Crystal  System  Theory  Remark  Result
Mo self-diffusion along the coincidence interface of Mo(110) with Ti(0001)  coincidence lattice with 15:14 surface cells, θ = 0.4°, ε(Ti) = 1.4%, -0.6%  RPBE  the same calculation in r2SCAN missed its lab check; an idealized interface; metastable, as the host can rebuild around the defect  formation energy of the Mo vacancy 2.44 eV
Mo self-diffusion along the coincidence interface of Mo(110) with Ta-terminated WC-type TaN(0001)  matched at 15:14 surface cells, rotated by 0.4°, TaN strained by 1.4% and -0.7%  RPBE  the same calculation in r2SCAN missed its lab check; an idealized interface  formation energy of the Mo vacancy 2.62 eV
Mo self-diffusion along the metastable form of the coincidence interface of Mo(110) with two sheets of graphene  matched at 16:22 surface cells, rotated by 6.2°, graphene strained by -0.1% and -2.6%  r²SCAN+rVV10  the same calculation in r2SCAN missed its lab check; an idealized interface; the clean interface may be only metastable  formation energy of the Mo vacancy 0.63 eV; formation energy of the Mo self-interstitial 3.20 eV
Mo self-diffusion along the coincidence interface of Mo(110) with N-terminated wurtzite AlN(000-1)  matched at 6:5 surface cells, rotated by 19.5°, AlN strained by 1.4% and -0.6%  DFT-PBEsol  the same calculation in r2SCAN missed its lab check; an idealized interface  formation energy of the Mo vacancy 0.78 eV; formation energy of the Mo self-interstitial 4.88 eV
Mo self-diffusion along the coincidence interface of Mo(110) with Ru(0001)  matched at 15:16 surface cells, rotated by 24.7°, Ru strained by 3% and 0.9%  RPBE  the same calculation in r2SCAN missed its lab check; an idealized interface  formation energy of the Mo vacancy 1.75 eV
Mo self-diffusion along the coincidence interface of Mo(110) with Ti-terminated TiN(111)  14:13 heterointerface supercell, azimuthal angle 0.8°, misfit strain of 0.2% and -2.7% accommodated in TiN  DFT-PBEsol  the same calculation in r2SCAN missed its lab check; an idealized interface  formation energy of the Mo vacancy 2.83 eV; formation energy of the Mo self-interstitial 4.84 eV